| Crystal | Symmetry | Theory | Result |
|---|---|---|---|
| NbPd2Ge3 | Pmc21 | r2SCAN meta-GGA | resistivity × MFP, worst axis 43.8 ×10⁻¹⁶ Ω m² |
| Fe3Ni7 | C2/m | r2SCAN meta-GGA | resistivity × MFP, worst axis 12.4 ×10⁻¹⁶ Ω m²; current spin polarization 81 % |
| ScCo12B6 | R-3m | r2SCAN meta-GGA | resistivity × MFP, worst axis 15.8 ×10⁻¹⁶ Ω m²; current spin polarization 51 % |
| La3Ni4Si2 | C2/m | r2SCAN meta-GGA | resistivity × MFP, worst axis 37.1 ×10⁻¹⁶ Ω m² |